- Rb2K2MgBi2 (space group R-3m), on the lattice of Rb2K2CdBi2: HSE06 hybrid DFT calculated smallest direct gap 0.854 eV